Simulation summary

LT-TiPtGe | HSE06 | calculated minimum direct energy gap 2.55 eV
CuBe2BS4 (I-42m) | r2SCAN | ρ 3.21 g/cc | E_hull (compound itself excluded from the hull) 0 meV per atom | cohesive energy of the solid 4.51 eV per atom
Ca3SnTe4 (Pm-3m) | r2SCAN | net magnetic moment μ 0.00 μB/atom
Ta2V4O9 (P321) | r²SCAN+U | net magnetic moment μ 0.00 μB/atom